Computed values

BaPdO3 (space group C2/m) was studied in DFT-PBEsol, where its modulus of rigidity (Hill average) equals 31.33 GPa, its Young's modulus E in the Hill approximation equals 83.53 GPa, its Voigt-Reuss-Hill Poisson ratio ν$_{VRH}$ equals 0.333, its v$_L$ (polycrystal) equals 4.342 km s⁻¹, its polycrystalline shear wave velocity equals 2.173 km s⁻¹ and its elastic-constant Debye temperature T$_D$ equals 296.9 K.

Within DFT-PBEsol, the point defect Se$_\text{Ga}$ (q = 0) in gallium(III) selenide (space group No. 109) (40-atom cell, Ga-rich) is found to have a formation energy of 3.8 eV.

Ag$_4$Sc$_3$Ge$_2$ (space group No. 157) was studied in HSEsol, where its electronic density of states near the Fermi level (within about 0.4 eV) equals 0.353 states/eV per atom.

Sn substituting for In in Pd5InSe (space group P4/mmm) (1 in 4) was studied in DFT-r2SCAN, where its unit-cell edge length a equals 4.047 Å, its lattice parameter c equals 7.087 Å, its average bond length at the dopant site (12 nearest neighbors) equals 2.830 Å and its volumetric strain based on volume per atom equals 0.251 %.

Within DFT-HSE06, the point defect Ir$_\text{Mg}$ in wurtzite magnesium telluride (6.25% Ir) is found to have a calculated maximum bandgap in the neighbourhood of the Fermi energy of 1.673 eV, a calculated HOMO-LUMO energy gap ΔE$_{HL}$ of 1.673 eV, a net μ$_{spin}$ per cell of 3 μB and a largest single-site spin moment (m$_{max}$) of 1.700 μB. As measured, undoped MgTe (β, wurtzite, P63mc) has a band gap of 3.49 eV (direct).

Within DFT-PBEsol, SnPt$_5$ (space group No. 12) is found to have an electronic density of states near the Fermi level (within about 0.4 eV) of 0.790 states/eV per atom.

The (0001) facet of CrBa$_3$N$_3$ (space group No. 176) (10.8 Å film) was studied in DFT-PBEsol, where its ionization energy equals 2.2 eV.

The (110) surface of Pb2SSe (space group I41/amd) (10.6 Å film) was studied in LAK, where its ionization energy equals 4.5 eV.

The point defect Bi$_\text{Sn}$ (site 2 of 3) in Sn$_3$Ge$_3$Se$_5$Te (space group No. 156) (1 in 9) was studied in WC (remark: doubtful: it includes the strain energy of another functional's geometry), where its substitution energy E$_{sub}$ equals 0.7 eV.

The point defect V$_\text{P}$ (q = 0) in Sc$_7$P$_3$ (space group No. 186) (40-atom cell, Sc-rich) was studied in PET-MAD-S 1.6 (machine-learned potential), where its formation energy equals 0.6 eV.

The (110) facet of IrRu (space group No. 141) (6.7 Å film) was studied in DFT-PBEsol, where its surface energy σ equals 3.4 J m⁻².

Within DFT-HSE06, a neutral Cu interstitial in AgTlRhF6 (space group P312) (27-atom cell) is found to have an electronic density of states near the Fermi level (within about 0.4 eV) of 0.187 states/eV per atom, a spin polarisation near the Fermi level of -63.14 %, a net μ$_{spin}$ per cell of 2 μB and a largest single-site spin moment (m$_{max}$) of 0.828 μB.

Within PET-OMAD-S (machine-learned potential), the point defect Zr$_\text{Ca}$ in Zn$_3$RuCa$_2$ (space group No. 166) (1 in 8) is found to have a substitution energy E$_{sub}$ of -0.1 eV.

Within PET-OMAD-S (machine-learned potential), the (11$\bar{2}$0) facet of Ga$_2$Au$_2$HfBa (space group No. 187) (4.4 Å film) is found to have a surface energy σ of 1.1 J m⁻².

The (100) facet of Fe$_7$Mn (space group No. 65) (5.6 Å film) was studied in DFT-HSE06, where its electronic density of states near the Fermi level (within about 0.2 eV) equals 0.266 states/eV per atom, its spin polarisation near the Fermi level equals -22.84 % and its largest single-site spin moment (m$_{max}$) equals 4.131 μB.

The point defect V$_\text{Br}$ (q = 0) (site 1 of 2) in Ag$_2$NaSbBr$_6$ (space group No. 146) (30-atom cell, from the pure elements) was studied in PET-OMat-S+D3(BJ) (machine-learned potential), where its formation energy equals 2.7 eV.